DFT results

compound & symmetry & functional & result \\
\hline
ZnCoIrO$_{6}$ & P$\bar{3}$1c, trigonal & r²SCAN+U & mean force-constant self-term for Zn 89 N/m; mean force-constant self-term for Co 430 N/m; mean force-constant self-term for Ir 694 N/m; mean force-constant self-term for O 230 N/m \\
Sr$_{3}$CuIrO$_{6}$ & C2/c, monoclinic & r²SCAN & mean force-constant self-term for Sr 121 N/m; mean force-constant self-term for Cu 191 N/m; mean force-constant self-term for Ir 612 N/m; mean force-constant self-term for O 162 N/m \\
bytízite (Cu$_{3}$SbSe$_{3}$) & - & r²SCAN & mean force-constant self-term for Cu 55 N/m; mean force-constant self-term for Sb 111 N/m; mean force-constant self-term for Se 115 N/m \\
Ga$_{2}$TeS$_{4}$ & I4/m, tetragonal & r²SCAN+rVV10 & mean force-constant self-term for Ga 182 N/m; mean force-constant self-term for Te 89 N/m; mean force-constant self-term for S 139 N/m \\
YMnS3 & Pnma & r²SCAN & mean force-constant self-term for Y 111 N/m; mean force-constant self-term for Mn 134 N/m; mean force-constant self-term for S 108 N/m \\
RbPt$_{2}$S$_{3}$ & R$\bar{3}$m, rhombohedral & r²SCAN & mean force-constant self-term for Rb 22 N/m; mean force-constant self-term for Pt 265 N/m; mean force-constant self-term for S 176 N/m \\
Y$_{6}$SbO$_{12}$ & R$\bar{3}$, rhombohedral & r²SCAN & mean force-constant self-term for Y 185 N/m; mean force-constant self-term for Sb 530 N/m; mean force-constant self-term for O 168 N/m \\
rhombohedral Sb & R-3m & r²SCAN+rVV10 & mean force-constant self-term for Sb 86 N/m \\
Ag3SbTe4 & Pmn21 & r²SCAN+rVV10 & mean force-constant self-term for Ag 52 N/m; mean force-constant self-term for Sb 148 N/m; mean force-constant self-term for Te 96 N/m \\
Tl3Ca2USe6 & C2/m, no. 12 & r²SCAN+rVV10 & mean force-constant self-term for Tl 26 N/m; mean force-constant self-term for Ca 77 N/m; mean force-constant self-term for U 230 N/m; mean force-constant self-term for Se 78 N/m \\
TlLuSe$_{2}$ & R$\bar{3}$m, rhombohedral & r²SCAN+rVV10 & mean force-constant self-term for Tl 26 N/m; mean force-constant self-term for Lu 118 N/m; mean force-constant self-term for Se 90 N/m \\
Ba$_{2}$Zr$_{6}$BCl$_{17}$ & I4/m, tetragonal & r²SCAN+rVV10 & mean force-constant self-term for Ba 44 N/m; mean force-constant self-term for Zr 258 N/m; mean force-constant self-term for B 256 N/m; mean force-constant self-term for Cl 83 N/m \\
Cu$_{6}$MgO$_{8}$ & Fm$\bar{3}$m, cubic & r²SCAN & mean force-constant self-term for Cu 291 N/m; mean force-constant self-term for Mg 110 N/m; mean force-constant self-term for O 211 N/m \\
Rh$_{3}$InSnSe$_{2}$ & R$\bar{3}$m, rhombohedral & r²SCAN & mean force-constant self-term for Rh 171 N/m; mean force-constant self-term for In 81 N/m; mean force-constant self-term for Sn 80 N/m; mean force-constant self-term for Se 196 N/m \\
johachidolite CaAlB$_{3}$O$_{7}$ & - & r²SCAN & mean force-constant self-term for Ca 90 N/m; mean force-constant self-term for Al 346 N/m; mean force-constant self-term for B 521 N/m; mean force-constant self-term for O 388 N/m \\
Sr$_{3}$Al$_{2}$SnO$_{9}$ & P$\bar{3}$m1, trigonal & r²SCAN & mean force-constant self-term for Sr 84 N/m; mean force-constant self-term for Al 216 N/m; mean force-constant self-term for Sn 403 N/m; mean force-constant self-term for O 167 N/m \\
Ba2SrBi2 & Cmc21 & r²SCAN+rVV10 & mean force-constant self-term for Ba 42 N/m; mean force-constant self-term for Sr 70 N/m; mean force-constant self-term for Bi 57 N/m \\
FrBr$_{2}$ & I4/mmm, tetragonal & r²SCAN+rVV10 & mean force-constant self-term for Fr 27 N/m; mean force-constant self-term for Br 44 N/m \\
SrCuInSe$_{3}$ & P2$_{1}$/m, monoclinic & r²SCAN+rVV10 & mean force-constant self-term for Sr 64 N/m; mean force-constant self-term for Cu 66 N/m; mean force-constant self-term for In 100 N/m; mean force-constant self-term for Se 93 N/m \\
Ag$_{2}$HgSI$_{2}$ & Cmc2$_{1}$, orthorhombic & r²SCAN+rVV10 & mean force-constant self-term for Ag 41 N/m; mean force-constant self-term for Hg 121 N/m; mean force-constant self-term for S 147 N/m; mean force-constant self-term for I 56 N/m \\
Ho(OH)2Cl & P21/m & r²SCAN+rVV10 & mean force-constant self-term for Ho 231 N/m; mean force-constant self-term for O 390 N/m; mean force-constant self-term for H 275 N/m; mean force-constant self-term for Cl 67 N/m \\
Ba3SrN2F2 & Cm & r²SCAN & mean force-constant self-term for Ba 85 N/m; mean force-constant self-term for Sr 93 N/m; mean force-constant self-term for N 70 N/m; mean force-constant self-term for F 29 N/m \\
AgZnPS$_{4}$ & Pna2$_{1}$, orthorhombic & r²SCAN & mean force-constant self-term for Ag 44 N/m; mean force-constant self-term for Zn 103 N/m; mean force-constant self-term for P 346 N/m; mean force-constant self-term for S 157 N/m \\
MgZrNi$_{2}$Sb$_{2}$ & I$\bar{4}$2d, tetragonal & r²SCAN & mean force-constant self-term for Mg 79 N/m; mean force-constant self-term for Zr 195 N/m; mean force-constant self-term for Ni 130 N/m; mean force-constant self-term for Sb 166 N/m \\